crystal; symmetry; functional; mean nearest-neighbour (NN) distance of palladium for a coordination number of 8 [Å]; mean nearest-neighbour (NN) distance of silver for a coordination number of 8 [Å]
Ag3PdAu2Sn8; Pm, monoclinic; r²SCAN; 2.814; 2.896